1. Al3Si4Sb3 (P1), no spin: r²SCAN+rVV10 crystal density 3.59 g cm⁻³, cohesive energy of the solid 3.96 eV/atom